| Crystal | Space group | Case | Functional | Remark | Result |
|---|---|---|---|---|---|
| tetragonal zirconium oxide (ZrO2) | P4_2/nmc, no. 137 | chromium interstitial defect (Cr_i) | r2SCAN | this charge state isn't settled | Q_Bader(Cr), q = 0 0.98 e |
| dissociation step MoO2(NH3)Cl(ad) → MoO2Cl(ad) + NH3(ad) on β-Mo2N(001) with mixed Mo/N termination | - | - | r²SCAN+rVV10//rev-vdW-DF2 | the same calculation in rev-vdW-DF2 missed its lab check; DFT didn't follow the whole path | activation energy from the adsorbed reactant 0.12 eV |
| bare Ru(0001) | - | reaction Ru(chd)(CO)3 → Ru(chd)(CO)2* + CO* (Ru(chd)(CO)3 = tricarbonyl(1,3-cyclohexadiene)ruthenium) at a full inhibitor layer of pyridine (bound by pyridine → pyridine*; 2.5 per nm²), less one molecule per cell,, 1.57 nm² cell, gas at 10 Pa | transition-state theory on rev-vdW-DF2//r²SCAN+rVV10 | not checked against measurements; from a constrained structure, not a true saddle; other bonds change too; with estimated vibrations | log10(net TOF / s⁻¹) at 150 °C, without competing reactions 4.2; log10(net TOF / s⁻¹) at 250 °C, without competing reactions 4.1; log10(net TOF / s⁻¹) at 350 °C, without competing reactions 4.1 |
| amorphous Ga-Zn-O with Ga:Zn = 1:2 | - | O vacancy (charge +1; the missing O was bonded to 1 Ga and 3 Zn; nearest metals Zn at 2.0 Å, Zn at 2.1 Å, Zn at 2.3 Å, Zn at 3.0 Å and Ga at 3.0 Å) | HSE06 | not checked against measurements; a learned potential made the glass | energy relative to the average of the two neighboring charge states (positive if this form is never stable) 0.81 eV |
| amorphous HfO2 with 6.7 OH/nm² | - | reaction BuNH2 → C4H10N* + H* (by N-H scission; BuNH2 = butylamine), 10 Pa gas pressure, 1.19 nm² cell | transition-state theory on HSE06-D3(BJ)//r²SCAN+rVV10 | r2SCAN+rVV10 missed its lab check on sticking probabilities; a lower path may exist; one patch of a glass that a learned potential made; with estimated vibrations | base-10 logarithm of the unimolecular rate constant from the adsorbed state in s⁻¹ at 250 °C 1.3 |
| GaBr3 on the hydroxylated (0001) face of alpha-phase Al2O3 bearing 15.3 bridging OH nm⁻² | - | not dissociated, surface concentration 0.73E14 cm-2 | r²SCAN+rVV10 | - | shortest bond from adsorbate Ga to surface O 1.92 angstrom; shortest H-bond distance r(H···Br), surface O-H donor 2.31 angstrom; largest adsorption-induced change in Br-Ga bond length 0.093 angstrom |
| tetragonal intermetallic Re2Al | I4/mmm, no. 139 | rhenium antisite on the aluminum site (Re_Al) | r²SCAN + defect scattering theory | not checked against measurements | direction-averaged residual resistivity per atomic percent in the dilute limit 22.2 μΩ cm per at.%; residual resistivity increase per at.% of defects along [100], dilute limit 20.3 μΩ cm per at.%; c-axis residual resistivity per atomic percent in the dilute limit 26.1 μΩ cm per at.% |
| Si(001)/Si4O5N2 system | - | Si dangling bond (backed by three Si, a model of the Pb1 centre) near the interface, 1.0 Å into the Si from interface 2, total charge 0, reaction: Si-H → bare Si + H on a nearby anion | r²SCAN + transition-state theory with a kT/h prefactor | one path at one site in one model; the same calculation in HSE06 missed its lab check | lg(kf/s⁻¹), ZPE-corrected, at 125 °C -10.9; lg(kf/s⁻¹), ZPE-corrected, at 400 °C -0.9 |
| the reaction SiH2N(C(CH3)(NCH(CH3)2))(CH(CH3)2)* → iPr-amd* + SiH2* on Ni/Si-terminated NiSi(010) (axes b < a < c) | - | iPr-amd: N,N'-diisopropylacetamidinate | RPBE//rev-vdW-DF2 | not checked against measurements | ΔE_rxn (species adsorbed separately) -0.55 eV |
| cubic intermetallic PtAl2 | Fm-3m, no. 225 | bound Cl–vacancy pair, with the vacancy on the Al site,, Cl coordinated by 4 Pt and 6 Al, vacancy formation energy included, Cl from HCl releasing H2, removed Al referenced to elemental Al | RPBE on rescaled r²SCAN geometries | not checked against measurements | solution energy E_sol excluding zero-point energy 3.17 eV; energy of solution corrected for zero-point vibrations using r2SCAN frequencies 3.15 eV |
| solid Ru(C5H5)2 | - | molecular crystal, space group Pnma, 4 formula units per primitive cell | r²SCAN-D4//rev-vdW-DF2 | the same calculation in rev-vdW-DF2 missed its lab check on differences between like compounds | ΔE_sub (static, no vibrations) 84.0 kJ/mol; enthalpy of sublimation at 298 K 77.8 kJ/mol; static sublimation energy (D4 dispersion term only) 48.9 kJ/mol |
| bare Cu(111) | - | intact adsorbed MeCHO, coverage 1.14 per nm² | r²SCAN on r²SCAN+rVV10 geometries | - | work function after adsorption 3.51 eV |
| reaction Ta(Cp)* → Ta* + (Cp)* on Si-terminated TaSi2(10-12) | - | - | rev-vdW-DF2 | this method puts whole depositions too far uphill | ΔE_rxn (species adsorbed separately) 2.52 eV |
| CoSi2 | - | (335) surface, fluorite structure, unreconstructed, terrace ending in a whole Si-Co-Si layer, vicinal to (111), third lowest-energy edge termination in PBEsol at midway chemical potentials, whose least coordinated atom is Co with 4 neighbours, with 1 fewer Si atom per period than the crystal and its terraces would have | RPBE on rescaled PBEsol geometries | not checked against measurements | E_surf (chemical potentials midway between the pure elements' limits) 1.69 J m⁻² |
| polar Pca2₁ phase of ZrO2 with 12.5 cat.% Fe and compensating vacancies on 3.12% of O sites | - | σ = 0, Zr28Fe4O62 SQS (one configuration), monodomain, direction 1 = longest axis, direction 3 = +P defined from the fluorite structure | PBEsol | not checked against measurements | C11 290 GPa; C22 330 GPa; C33 335 GPa; C23 115 GPa; C13 90 GPa; C12 116 GPa |
| clean (110) facet of W | - | reaction [I]* + MoCl5 → Cl* + [I]MoCl4* at a full inhibitor layer of iodoethane (bound by EtI → C2H4* + I* + ½ H2; 2.7 per nm²), 10 Pa gas pressure, 1.48 nm² cell | transition-state theory on optB88-vdW//r²SCAN+rVV10 | not checked against measurements; the adsorbed precursor is ionized, so this holds only at about one per cell; the product can fall back, so it assumes a further step that takes 1 s; with estimated vibrations | log10(net TOF / s⁻¹) at 250 °C, without competing reactions -4.4; log10(net TOF / s⁻¹) at 400 °C, without competing reactions -5.9; log10(net TOF / s⁻¹) at 550 °C, without competing reactions -7.5 |
| wurtzite GaN | - | cobalt interstitial defect (Co_i), charge +1, spin 1, about C3v symmetry, nucleus: Ga with 4 N at 1.86 to 2.06 Å and 1 Co at 2.26 Å, 2.26 Å from the atom with the most spin, mean of 3 alike | r²SCAN on HSE06 geometries | the isotropic part lacks core polarization; in a test radical the isotropic part was over 25% off the all-electron value | isotropic hyperfine parameter a(⁶⁹Ga) -26.7 MHz; ⁶⁹Ga anisotropic hyperfine parameter b (A∥ = a + 2b) 1.14 MHz |
| gaseous Sn(NEtMe)2 | - | name: bis(ethylmethylamido)tin | ωB97X-D3(BJ) | - | zero-point energy 6.033 eV |
| monoclinic indium gallium zinc oxide (InGaZnO4) | P2/m, no. 10 | vacant zinc site (Va_Zn), cation-ordered structure, total magnetic moment 1 μB for q = -1 and 0 μB for q = -2 | HSE06 | one charge is never the lowest (negative U) | ε(-2/-1) − Ev 1.13 eV; Ec − ε(-2/-1) 1.89 eV |
| gaseous OsH3 | - | name: osmium trihydride | ωB97M-V//ωB97X-D3(BJ) | a ground state's spin is unsure | change in anion energy upon geometry optimization from the neutral structure -0.14 eV |
| amorphous SiO2 with 4.1 OH/nm² | - | reaction O-H* + Hf(NO3)4 → O-Hf(NO3)3* + HNO3 at a full inhibitor layer of (dimethylamino)trimethylsilane (bound by SiMe3(NMe2) + H* → SiC3H9* + C2H7N; 2.8 per nm²), supercell area of 1.45 nm² | r²SCAN+rVV10 | not checked against measurements; one patch of a glass that a learned potential made; the slab has a lower form | energy of the transition state with respect to the separated reactants 1.40 eV; activation barrier from the adsorbed state 2.13 eV; TS energy on the inhibited surface relative to that on the uninhibited surface, each at its best site 1.90 eV; reaction energy from the separated reactants to the adsorbed products 1.23 eV; overall reaction energy, separated reactants to separated products 1.36 eV |
| silver at the [1-10] tilt Σ3 (111) symmetric coincidence-site-lattice grain boundary in BCC Mo | - | one segregated atom for every 0.69 nm² of boundary | RPBE | only its sign in r2SCAN was checked against measurements | Rice-Wang ΔW_sep per solute, no solute migration to a better surface site after cleavage (< 0 embrittling) -0.97 eV |
| an isolated pair of neutral Ge and Y atoms | - | lowest electronic state found, spin-unrestricted | scalar-relativistic r²SCAN | - | spin-squared expectation value ⟨S²⟩ at 0.7 Å 3.76; spin-squared expectation value ⟨S²⟩ at 0.8 Å 0.75; spin-squared expectation value ⟨S²⟩ at 0.9 Å 0.75; spin-squared expectation value ⟨S²⟩ at 1 Å 0.75; spin-squared expectation value ⟨S²⟩ at 1.1 Å 0.75; spin-squared expectation value ⟨S²⟩ at 1.2 Å 0.75 |
| bare Si(100), with buckled dimers (p(2×2)) | - | reaction ZrCl4 → ZrCl3* + Cl* (dissociative adsorption), 1.18 nm² cell | HSE06-D3(BJ)//r²SCAN+rVV10 | its k-points omit Γ, so the gap may be too wide | theoretical thin-slab Eg including surface states prior to reaction 0.80 eV; vacuum-aligned highest occupied eigenvalue of the initial slab -5.50 eV; energy of the slab's lowest unoccupied state relative to the vacuum level before reaction -4.70 eV; theoretical thin-slab Eg including surface states in the adsorbed-product state 0.99 eV |
| amorphous TiO2 with 4.1 OH/nm² | - | reaction O-H* + MoCp2H2 → O-MoH2(C5H5)* + CpH (MoCp2H2 = bis(cyclopentadienyl)dihydridomolybdenum), supercell area of 1.46 nm² | rev-vdW-DF2//r²SCAN+rVV10 | r2SCAN+rVV10 missed its lab check on barriers; a lower path may exist; one patch of a glass that a learned potential made | activation barrier from the adsorbed state 1.36 eV; energy of the transition state with respect to the separated reactants 0.16 eV |
| amorphous phase of In-Ga-Zn-O with 2:3:1 cation stoichiometry | - | O atom (bonded to 2 In and 1 Ga at 1.81 to 2.16 Å), pristine structure from quench run 2 | HSE06 on r²SCAN geometries | such values missed their lab check; a learned potential made the glass | C_Q(¹⁷O) 4.49 MHz |
| vanadium-for-molybdenum substitution paired with an adjacent hydrogen adatom in free-standing 2H-phase monolayer MoS2 | - | - | HSE06 | such sites, shapes and spins missed their lab check | net spin magnetic moment (q = +1) 1 Bohr magnetons; distance from V to the nearest S atom, charge state q = +1 2.30 angstrom; Bader partial charge on the V atom, cell charge +1 1.45 e; distance from H to the nearest S atom, charge state q = +1 1.35 angstrom; perpendicular height of the H atom above the sheet's outermost atomic plane for q = +1 1.21 angstrom; Bader partial charge on the H atom, cell charge +1 0.09 e |
| amorphous In-Ga oxide (In:Ga = 2:1) | - | In atom (bonded to 5 O; 3.11 Å from the defect) at interstitial H (charge -1; as a hydroxyl; nearest metals Ga at 2.4 Å, In at 2.6 Å, In at 2.6 Å, Ga at 2.8 Å and In at 2.9 Å) | r2SCAN | not checked against measurements; a learned potential made the glass; metals trap two of the electrons, and in HSE06 such forms are almost never as stable as charge +1; without the cell's charged background, about 0.2 eV higher per unit of positive charge; with the core hole its sign may differ | In 1s binding energy shift in the initial-state approximation, relative to the In mean in the pristine film -0.06 eV; initial-state chemical shift of the In 1s XPS binding energy from the same atom's defect-free value 0.07 eV |
| Be-Si codoped zincblende AlN with 12.5% and 12.5% of the cations replaced, respectively | - | no applied stress, one SQS realization with cell contents Al36Be6Si6N48 | PBEsol | not checked against measurements | ΔE vs. wurtzite (B4) 4.8 meV per formula unit |
| polar Pca2₁ phase of ZrO2 with 6.25 cat.% Ga and compensating vacancies on 1.56% of O sites | - | coherently strained (111) film, -1% biaxial, disorder represented by one Zr30Ga2O63 quasirandom cell, single ferroelectric domain, 1-axis long, 3-axis parallel to the fluorite-referenced polarization | LDA | not checked against measurements; the polar phase is strongly distorted; functionals disagree widely | e33 piezoelectric coefficient -1.89 C/m2 |
| gas-phase reaction WOBr4 → WBr4 + O | - | - | CCSD(T)//PBE0-D3(BJ) | not checked against measurements | enthalpy of reaction at 298 K 573.5 kJ/mol |
| gas-phase dissociative ionization e⁻ + Te(vinyl)Cl → TeCl + C2H3⁺ + 2 e⁻ | - | - | r²SCAN-D4//ωB97X-D3(BJ) | not checked against measurements | thermodynamic threshold energy at 0 K 11.21 eV |